When an O atom (bonded to 1 In, 1 Ga and 2 Zn; 3.40 Å from the defect) at interstitial H (charge +1; as a hydroxyl; nearest metals Ga at 2.4 Å, Zn at 2.6 Å, Ga at 2.7 Å, Ga at 2.9 Å and Zn at 3.0 Å) in amorphous mixed oxide of indium, gallium and zinc in the atomic proportions 1:3:2 is calculated with LAK on r2SCAN geometries (remark: such values missed their lab check; a learned potential made the glass), the quadrupole coupling C_Q of ¹⁷O is -1.97 MHz.